Simulation summary

[DFT-PBEsol] rutile tin(IV) oxide (P4_2/mnm, #136), H_O center, in the q = +1 charge state (remark: rough, as a distortion around the defect is nearly unstable): harmonic hydrogen–tin stretch constant for the 2 closest tin atoms = -0.4 eV/Å², H–Sn bond-stretching force constant k (3rd closest Sn atom) = -0.8 eV/Å², H–O stretching force constant for the nearest O atom = 2.2 eV/Å²